First-principles data

r2SCAN+U run on monoclinic MnCr(PO4)2 (P2_1/m), T = 300 K finished: κL along a = 10 W m-1 K-1, lattice thermal conductivity along the b axis = 10 W m-1 K-1, lattice thermal conductivity along the c axis = 10 W m-1 K-1
r2SCAN with spin–orbit coupling run on monoclinic Ba2YCu5S6 (C2/m) (remark: The undoped crystal's own electrons and holes change the coefficient by 10 μV/K or more up to 10¹⁸ per cm³ at 900 K, and the second set's often at heavier doping and lower temperature too. Those values hang on the gap, and on giving electrons and holes the same relaxation time. r2SCAN usually makes a gap too narrow. HSE06 gives these bands a gap of 1.83 eV) finished: S (undoped, 600 K) = -317 μV K⁻¹, S (undoped, 900 K) = -306 μV K⁻¹
r²SCAN run on rhombohedral Na3AuS2 (R-3c), T = 300 K finished: phonon frequency at which cumulative κ_lat reaches 50% of the total = 34 cm^-1, phonon frequency at which cumulative κ_lat reaches 90% of the total = 116 cm^-1
r²SCAN run on monoclinic Na2CeCdO4 (P2/m), T = 300 K finished: median heat-carrier MFP = 15 nm, median group speed of heat-conducting phonon modes = 2.8 km/s, median phonon scattering time for heat-carrying modes = 4.8 ps
r2SCAN+U run on rhombohedral Sr3InCrO6 (R-3c), T = 300 K finished: κL along a = 4.6 W m-1 K-1, lattice thermal conductivity along the b axis = 4.6 W m-1 K-1, lattice thermal conductivity along the c axis = 7.7 W m-1 K-1
r2SCAN+rVV10 run on monoclinic PSe (C2/m) finished: high-frequency edge of the phonon DOS = 471 cm^-1, arithmetic mean of the phonon frequencies = 210 cm^-1, Debye temperature from the mean phonon frequency = 404 K, largest phonon band gap = 156 cm^-1, vibrational energy at 0 K = 39.1 meV atom⁻¹, specific isochoric heat capacity cv at T = 298 K = 0.404 kJ/(kg K)
HSE06 with spin–orbit coupling run on monoclinic Cd2Sn2Sb3P (C2), n-type carriers finished: maximum S²σ/τ at room temperature = 1.9 ×10¹⁰ W/(m K² s), maximum S²σ/τ at 600 K = 8.0 ×10¹⁰ W/(m K² s), maximum S²σ/τ at 900 K = 21 ×10¹⁰ W/(m K² s)
HSE06 with spin–orbit coupling run on tetragonal BeSiSb2 (I-42d) finished: σa/τ (undoped, 600 K) = 0.0040 ×10¹⁸ per Ω m s, σa/τ (undoped, 900 K) = 0.080 ×10¹⁸ per Ω m s, undoped electrical conductivity over relaxation time along the c axis at 600 K = 0.0033 ×10¹⁸ per Ω m s, undoped electrical conductivity over relaxation time along the c axis at 900 K = 0.068 ×10¹⁸ per Ω m s